Computed values

- perfect crystal of CsCl-type NiAl, pulled normal to (111) at 0 K with the lateral lattice held and no shear, in its smallest cell, which allows no slip: r²SCAN mean lateral stress (at the highest normal stress, tension positive) 14.8 GPa